DFT results

* Ti2VPd in #40: r2SCAN meta-GGA highest spin moment in any atom-centred sphere 1.50 μB, energy of the lowest competing magnetic order relative to the lowest altermagnetic order -40 meV per magnetic atom
* Zr2MnGa8 in P4/mmm: r2SCAN meta-GGA highest spin moment in any atom-centred sphere 2.53 μB
* MnAu3Te4 in #215: r2SCAN+rVV10 highest spin moment in any atom-centred sphere 4.30 μB
* ZnNbF6 in #149: r2SCAN meta-GGA highest spin moment in any atom-centred sphere 0.48 μB